Simulation summary

When the (110) surface of Mo6Co5Si7 (Cmcm) (no spin) is calculated with r²SCAN, the workfunction is 4.71 eV.
When Co2FeRuS5 (I-4) is calculated with r2SCAN+rVV10, the ρ is 5.12 g/cm^3, the energy above the convex hull of competing phases is 97 meV atom⁻¹ and the energy of cohesion is 4.61 eV atom⁻¹.